Simulation summary

* GaIrTeO6 (space group P4_2nm), temperature: 300: r²SCAN four-phonon (4ph) share of scattering among the phonons responsible for heat transport at 300 K from the Peierls–Boltzmann equation in r2SCAN 6.4 %, thermal-conductivity-weighted median phonon mean free path at 300 K from r2SCAN BTE calculations 74.4 nm
* CdInPS (space group P3m1): HSE06 mean atomic volume 25.6 Å^3/atom
* Ag2Hg (space group Immm): r²SCAN calculated band gap 0.00 eV
* MgAlPS (space group R3m), temperature: 300: r²SCAN c-axis lattice thermal conductivity at 300 K from the Boltzmann transport equation with r2SCAN 32.12 W/mK
* Ti4VN3 (space group C2/m): r²SCAN D_calc 5.22 g/cm^3, cohesive energy of the solid 6.19 eV per atom, DOS at the Fermi level 0.414 per eV per atom
* WTe2 (space group Pnma): r²SCAN incompressibility 30 GPa
* LuCu2ScO4 (space group R-3m), temperature: 300: Boltzmann equation in PET-MAD, on a structure that the potential relaxed and DFT didn't MLIP-BTE ⟨κ_lat⟩ at 300 K 13.20 W/mK, MLIP-BTE lattice thermal conductivity κL in the best-conducting direction at 300 K 13.35 W/mK, lowest principal lattice thermal conductivity (LTC) at 300 K from a phonon BTE calculation with a machine learning potential (MLP) 12.88 W/mK, MLIP-based Boltzmann-transport lattice thermal conductivity anisotropy (highest/lowest direction) at 300 K 1.04, mean phonon thermal conductivity κph at 300 K for isotopically pure material (Boltzmann transport, machine-learned force field) 13.40 W/mK, MLIP-BTE average phonon linewidth normalized by frequency at 300 K 1.55 %
* MoO3·H2O (space group P1): HSE06 calculated band gap 3.46 eV